formula	space group	system	functional	remark	result
tetragonal MgAc2O4	I4/mmm	point defect P_O (next to 2 Mg), 1 in 20	TASK	-	total magnetic moment per cell 1.005 Bohr magnetons; largest single-site spin moment (m_max) 0.340 Bohr magnetons
tetragonal TiAu2Ga	P4/mmm	-	LDA	-	net magnetic moment μ 0.07 μB/atom
rhombohedral CuAl4	R-3m	(10-11) face, 9.7 Å film	HSE06	-	calculated band gap 0.00 eV
hexagonal LaPt2Ga	P6_3/mmc	(10-10) face, 15.2 Å film	r²SCAN+SOC	-	electron work function 3.65 eV
1T-VS2	P-3m1	point defect Ag_V, 1 in 9	PBEsol+SOC	-	DOS within ~0.4 eV of EF 0.697 states/eV per atom; total magnetic moment per cell 4.137 Bohr magnetons; largest single-site spin moment (m_max) 0.687 Bohr magnetons; largest orbital moment magnitude on any atom 0.006 Bohr magnetons
tetragonal TmPd2Si2	I4/mmm	-	r2SCAN	-	calculated band gap 0.00 eV
SrPt3Ga4	P4/mmm	-	BEEF-vdW	-	formation energy -0.70 eV/atom
tetragonal HfCuSn	P4/nmm	point defect Mn_Hf, 1 in 8	r2SCAN	-	DOS within ~0.4 eV of EF 0.388 states/eV per atom; spin polarization P close to the Fermi level -4.64 %; total magnetic moment per cell 4.33 Bohr magnetons; largest single-site spin moment (m_max) 4.022 Bohr magnetons
BaLaBi	I4/mmm	(100) surface, 7.4 Å film	HSE06	-	DOS within ~0.2 eV of EF 0.823 states/eV per atom
cubic HfAuAl	F-43m	neutral point defect Au_Al, 48-atom cell, from the pure elements	WC	doubtful: it includes the strain energy of another functional's geometry	ΔEf 1.44 eV
monoclinic Ti3Cu2Al4	C2/m	(001) face, 13.5 Å film	PBEsol	-	calculated band gap 0.00 eV
tetragonal Pb2SSe	I4_1/amd	(110) face, 10.6 Å film	HISS+SOC	doubtful: it includes the strain energy of another functional's geometry	surface energy γ 0.46 J/m2